Calculated properties

The (11-20) surface of TiSiC$_{2}$ (#156) (thickness t = 6.5 Å) was studied in PBEsol, where its surface energy equals 2.09 J/m2.

The (110) surface of Pb$_{3}$S$_{2}$Se (#139) (thickness t = 9.0 Å) was studied in PBEsol, where its surface energy equals 0.30 J/m2.

The (10-10) surface of TiCrSb$_{2}$ (#164) (thickness t = 3.5 Å) was studied in PBEsol (remark: doubtful), where its surface energy equals 1.24 J/m2.

The (11-20) surface of Zr2NC (R-3m) (4.9 Å film) was studied in MACE-MPA-0 (machine-learned potential), where its surface energy equals 3.02 J/m2.

The (010) surface of orthorhombic InS (thickness t = 21.3 Å) was studied in PBEsol, where its surface energy equals 0.79 J/m2.

The (100) surface of PbSn4Se5 (I4/mmm) (8.5 Å film) was studied in r²SCAN+rVV10 (remark: doubtful: it includes the strain energy of another functional's geometry), where its surface energy equals 0.36 J/m2.

Within PET-OMat-S (machine-learned potential), the (010) surface of PtNiGe$_{2}$ (#14) (thickness t = 11.9 Å) is found to have a surface energy of 0.90 J/m2.

The (11-20) surface of SrIn$_{2}$As$_{2}$ (#194) (thickness t = 8.6 Å) was studied in PBEsol (remark: doubtful: it includes the strain energy of another functional's geometry), where its surface energy equals 0.69 J/m2.